Simulation summary

| Compound | Symmetry | Case | Functional | Result |
|---|---|---|---|---|
| MgZnSi2O6 | C2/c | - | DFT (r2SCAN) | crystallographic density D_x 3.69 g/cc; decomposition energy ΔE_d (compound minus competing phases) 5 meV per atom; energy of cohesion 5.73 eV/atom |
| ThZnAsN | P4/nmm | - | hybrid DFT (HSE06) | volume per atom 18.9 A^3/atom |
| BiPaO4 | Pnna | - | DFT (r2SCAN) | magnetic moment 0.00 μB per atom |
| N2 Pa1 Th1 | R3̄m | - | DFT (r2SCAN) | magnetic moment 0.00 μB per atom |
| Mo1 O6 Sb2 | Pc | - | r2SCAN+rVV10 | magnetic moment 0.00 μB per atom |
| Ba3Zn2As4 | C2/m | - | DFT (r2SCAN) | calculated bandgap energy 0.00 eV |
| Mg2Pd3CuBi3 | P3m1 | - | r2SCAN+rVV10 | planar-surface α_s 39 %; −ε′/ε″ (800 nm) 1.05 |
| Ac1 Br1 Te1 | Pmmn | - | an independent-particle absorption spectrum (r2SCAN, shifted to HSE06's gap) | Δn at 589 nm 0.342; refractive index at 589 nm 2.34; calculated absorption onset offset E_onset − E_g 0.39 eV |
| CaCu2Ge2 | I4/mmm | - | DFT-PBEsol | ρ_ph(300 K) along the most conductive axis 6.97 uOhm cm; ratio of the resistivity along the least conductive direction to that along the most conductive 1.77; phonon contribution to the electrical resistivity at 77 K (Ziman formula) 1.65 uOhm cm; phonon-limited (1/ρ)(dρ/dT) at T = 300 K 0.36 % per K; electron momentum relaxation time at 300 K (Drude model) 13.8 fs; PBEsol plasma energy 6.02 eV |
| Mg1 Sc3 | Pm3̄m | - | DFT (r2SCAN) | largest atomic magnetic moment 0.53 μB; μ_0M 0.27 T; abs((N_↑ − N_↓)/(N_↑ + N_↓)) at E_F 29 %; E(lowest non-FM order) − E(FM) 14 meV per magnetic atom |
| O6 Sb1 Si1 Tl1 | P3̄1c | - | DFT (r2SCAN) | formation enthalpy -1.77 eV/atom |
| Ag2 Cl4 Na1 Tl1 | Pmmm | - | DFT (r2SCAN) | crystallographic density D_x 5.00 g/cc; decomposition energy ΔE_d (compound minus competing phases) 65 meV per atom; energy of cohesion 2.84 eV/atom |
| Ca3 Hg4 Po1 | R3̄m | - | DFT-PBEsol | lowest plasma frequency ω_p along any direction 0.79 eV; maximum plasma frequency over all directions 3.56 eV; RMS Fermi velocity v_F,rms 4.97 10⁵ m/s; ρ × λ 33.4 10⁻¹⁶ Ω m²; product of bulk resistivity and mean free path along the most favourable axis 23.2 10⁻¹⁶ Ω m²; ρλ along the worst axis 277.7 10⁻¹⁶ Ω m² |
| Ba2 Hf1 O6 Sb1 | Cmmm | gap: HSE06, wavelength: 589, thickness: 500 | r2SCAN with independent particles and HSE06's gap, at 589 nm | refractive index n at 589 nm (below the direct band gap) 2.32; double refraction at 589 nm (if that is longer than the direct-gap wavelength) 0.279 |
| Br1 N1 Th1 | P4/nmm | - | r2SCAN+rVV10 | frequency of the lowest Γ-point optical mode 79 cm^-1; maximum zone-center phonon frequency with LO-TO splitting 630 cm^-1; smallest principal static dielectric constant 11.19 |
| Ge1 Se1 Th1 | I4/mmm | - | DFT-PBEsol | room-temperature resistivity 27.9 uOhm cm |